Task: estimate the RPA@r²SCAN result for AgCuO2 (space group C2/m) (remark: doubtful: it includes the strain energy of another functional's geometry).
Answer: total energy with respect to the Pmmm structure -23.25 meV atom⁻¹